Computed values

[rev-vdW-DF2] SiCl3 adsorbed on Co/Si-terminated CoSi(100) precovered with 7.7 O per nm², 1.17 nm² cell (remark: the surface itself rearranges; the layer rearranges into a lower form than its reference; the layer has a lower arrangement that the search missed): minimum adsorbate–surface Cl–Co distance = 2.37 Å, minimum adsorbate–surface Si–Co distance = 2.19 Å, length of the longest Cl-Si bond within the adsorbed species = 2.22 Å
[rev-vdW-DF2] TMCS on bare Co(0001), associative (non-dissociative) adsorption at 1.19 nm⁻² (remark: at best metastable, as a reacted form is lower in r2SCAN+rVV10): shortest Cl-Co bond length between adsorbate and surface = 2.53 Å